DFT results

1. the reaction N2H4* → NH2NH* + H* on Rh(111) precovered with 3.0 PF3 per nm², 1.01 nm² cell: r²SCAN+rVV10//rev-vdW-DF2 (remark: the same calculation in rev-vdW-DF2 missed its lab check on clean surfaces' barriers; the slab's lower magnetic state isn't used) reaction barrier measured from the adsorbed reactant 1.00 eV, transition-state energy relative to the separately adsorbed products 1.38 eV, ETS(covered) − ETS(clean), both relative to the gas phase -0.12 eV